When the barium strontium bismuth oxide BaSrBi2O6 (#4) is calculated with r2SCAN meta-GGA, the ⟨V_Bader⟩(Ba) is 24.0 Å^3, the ⟨V_Bader⟩(Sr) is 17.0 Å^3, the ⟨V_Bader⟩(Bi) is 14.9 Å^3 and the ⟨V_Bader⟩(O) is 15.0 Å^3.

When C9H16B10O (#2) is calculated with r²SCAN + spin-orbit coupling, the spin splitting ΔEVB is 0.00 meV, the α (VB spin splitting) is 0.00 eV Å, the CB spin splitting is 0.00 meV and the conduction-band spin-splitting coefficient α is 0.00 eV Å.